{"formula": "TiZnIn", "sg": "P63/mmc", "xc": "r2SCAN", "C33 [GPa]": 184.5, "C44 [GPa]": 71.20, "Poisson's ratio νH in the Hill approximation": 0.254, "speed of sound (longitudinal, polycrystalline) [km/s]": 5.101, "polycrystalline shear wave velocity [km/s]": 2.930, "Debye temperature from elastic wave velocities [K]": 373.1}